First-principles data

Compound & Symmetry & System & Method & Remark & Result \\
\hline
ScLa$_3$O$_6$ & R$\bar{3}$ & - & GW (G0W0 from r2SCAN) & - & theoretical electronic band gap 6.00 eV \\
V3O7 & P21 & - & r2SCAN+U & - & m$_h$* at 2° from [101] 2.7 m_0; m$_h$* (∥ b) 8.2 m_0; m$_h$* at 2° from [10$\bar{1}$] 12 m_0 \\
Bi$_2$PrRb$_3$Se$_6$ & C2/m & - & HSE06 & 4f levels left out & theoretical SOC-corrected band gap 2.00 eV; theoretical minimum direct band gap with spin-orbit coupling 2.04 eV \\
Cu3Au(111) on CoSi2(111) (fluorite structure) & - & - & r2SCAN+rVV10 & - & Young–Dupré contact angle 24 ° \\
Au$_2$Pd$_5$Fe$_2$ & C2/m & gold-197 Mössbauer spectra & r2SCAN & - & Mössbauer quadrupole splitting of gold 0.86 mm/s; V$_{zz}$ at the Au nucleus 8.07 ×10²¹ V/m²; asymmetry parameter of the electric field gradient at Au 0.15 \\
ScYO$_3$ & P6$_3$cm & Co-for-Sc substitution (Co$_{\mathrm{Sc}}$), in the growth that favours it most & r2SCAN with HSE06 band edges & - & formation energy (E$_F$ = E$_g$/2) 0.53 eV \\
P-421c Pd4S(110) on Cmc21 Si2N2O(100) & - & - & r2SCAN+rVV10 & this method failed a lab check: work of separation & ideal work of separation (W$_{sep}$) 1.87 J/m^2 \\
wurtzite-stannite MgCu$_2$SiSe$_4$ & - & - & GW (G0W0 from r2SCAN) & - & theoretical electronic band gap 2.25 eV \\
PtRh$_3$Ni$_2$ & C2/m & - & r2SCAN + SOC & - & magnetocrystalline anisotropy constant 2.30 MJ/m³; magnetocrystalline energy 0.23 meV per magnetic atom; μ₀H_K 9.2 T; magnetic hardness parameter 2.72; theoretical (BH)_max 78 kJ/m³ \\
Ga$_8$Fe$_4$Sc & I4/mmm & - & r2SCAN + SOC & - & magnetocrystalline anisotropy constant 0.58 MJ/m³; magnetocrystalline energy 0.17 meV per magnetic atom; μ₀H_K 2.9 T; magnetic hardness parameter 1.67; theoretical (BH)_max 52 kJ/m³ \\
ZrK$_2$Ge$_2$O$_7$ & C2/c & Zr on the Ge site (Zr$_{\mathrm{Ge}}$), in the growth that favours it most & r2SCAN with HSE06 band edges & - & ΔE$_f$(q = +2) with the Fermi energy at the VBM 0.52 eV; ΔE$_f$(q = +1) with the Fermi energy at the VBM -0.41 eV; ΔE$_f$(q = 0) with the Fermi energy at the VBM 0.89 eV; ΔE$_f$(q = -2) with the Fermi energy at the VBM 10.65 eV \\
Er2Pt on SiGe(001) & - & - & r2SCAN with HSE06 band edges & this method failed its lab check; 4f levels left out & φ$_{Bn}$ 0.23 eV \\
Mg3V2O8 & Cmce & neutral O vacancy, site 16g at 0.23 0.12 0.5, O-rich & r2SCAN & - & defect formation enthalpy ΔH$_f$ 5.45 eV \\
Tl3OsF8 & P63mc & 189Os Mössbauer spectrum & r2SCAN & - & nuclear quadrupole coupling constant of osmium 2.65 mm/s; V$_{zz}$ at the Os nucleus 3.72 ×10²¹ V/m²; asymmetry parameter of the electric field gradient at Os 0.01 \\
Rb2AuNpO6 & I4/mmm & 197Au Mössbauer spectrum & r2SCAN & - & Mössbauer quadrupole splitting of gold 0.69 mm/s; V$_{zz}$ at the Au nucleus 6.55 ×10²¹ V/m²; asymmetry parameter of the electric field gradient at Au 0.00 \\
AlScO$_3$ in contact with GaAs & - & - & r2SCAN & a learned potential made the glass; this method failed its lab check & mass density of the insulator 3.316 g/cm^3; relative permittivity of the insulating film at optical frequencies 3.418 \\
Hf$_3$O$_3$N$_2$ & Cm & Mn-for-Hf substitution (Mn$_{\mathrm{Hf}}$), site 2a at 0.73 0 0.88, in the growth that favours it most & r2SCAN with HSE06 band edges & - & ΔE$_f$(q = +3) with the Fermi energy at the VBM 0.19 eV; ΔE$_f$(q = +2) with the Fermi energy at the VBM 0.68 eV; ΔE$_f$(q = +1) with the Fermi energy at the VBM 1.25 eV \\
ordered Ga$_{0.5}$Al$_{0.5}$Sb & R3m & Sb on the Ga site (Sb$_{\mathrm{Ga}}$) & DD-RSH-CAM & further charges may be stable & (2+/1+) CTL above the VBM 0.53 eV; (2+/1+) CTL below the CBM 0.63 eV; (1+/0) CTL above the VBM 0.82 eV; donor ionization energy (1+/0) 0.34 eV \\
P6/mmm ThNi2(10-10) on Pnma Bi2S3(100) & - & - & r2SCAN+rVV10 with HSE06 band edges & this method failed a lab check: a barrier's change between two metals on one substrate & φ$_{Bn}$ -0.07 eV \\
PdRh$_2$Ni$_7$ & P$\bar{1}$ & - & r2SCAN + SOC & - & magnetocrystalline anisotropy constant 0.41 MJ/m³; magnetocrystalline energy 0.034 meV per magnetic atom; μ₀H_K 1.4 T; magnetic hardness parameter 0.95; theoretical (BH)_max 113 kJ/m³ \\
IrNi$_3$ & P6$_3$/mmc & iridium-193 Mössbauer spectra & r2SCAN & - & Mössbauer quadrupole splitting of iridium 0.16 mm/s; V$_{zz}$ at the Ir nucleus 1.04 ×10²¹ V/m²; asymmetry parameter of the electric field gradient at Ir 0.00 \\
hexagonal PbI$_2$ (0001) [4H polytype] covered by hexagonal C (0001) & - & - & r2SCAN+rVV10 with HSE06 band edges & this method failed a lab check: a barrier's change between two metals on one substrate & φ$_{Bn}$ 0.31 eV \\
CrN & I4$_1$md & - & r2SCAN + SOC & - & chromium orbital moment m$_{orb}$ for the [0 0.38 1] spin direction -0.013 μB \\
Pt$_3$Ir$_2$Rh$_4$ & C2/m & - & r2SCAN & - & V$_{zz}$ at the Ir nucleus -1.70 ×10²¹ V/m²; asymmetry parameter of the electric field gradient at Ir 0.49; unsigned quadrupole coupling constant (QCC) of Ir 33.6 MHz; Ir NQR frequency ν$_{NQR}$ (highest line) 17.5 MHz \\